First-principles data

| compound | symmetry | case | functional | result |
|---|---|---|---|---|
| Ca2InGa2Si3O12F | P21/m | - | DFT (r2SCAN) | magnetic moment per atom 0.00 μB per atom |
| Sc2Mg3Ni2Cu3Sb5 | Imm2 | - | DFT (r2SCAN) | magnetic moment per atom 0.00 μB per atom |
| Th2CH2 | P-3m1, #164 | - | r2SCAN+D4, from the Fermi surface | average Drude plasma frequency 3.57 eV |
| GeTe (germanium telluride) | P63mc, #186 | - | Boltzmann transport in two models of scattering (r2SCAN's bands fitted to HSE06's, with spin-orbit coupling) | two-signed Seebeck coefficient S (T = 300 K) 0.0 uV/K |
| ZrCl2 (zirconium dichloride) | P63/mmc, #194 | - | HSE06+D3 | computed E_g 1.32 eV |
| NiV2O6 (nickel metavanadate) | P21/c, #14 | - | DFT (r2SCAN) | crystal density 4.70 g/cm3; energy relative to competing phases 28 meV/atom; E_coh 5.67 eV atom⁻¹ |
| D022 TaPt3 | I4/mmm | - | linear response in PBEsol, with spin-orbit coupling | electron-phonon coupling constant λ including spin-orbit coupling 0.23 |
| B3 beryllium telluride | - | temperature: 900, bands: hse06, carriers: electrons, doping: 19 | r2SCAN's bands fitted to HSE06's (with spin-orbit coupling) | band gap used in the calculation (HSE06 with spin-orbit coupling) 2.36 eV |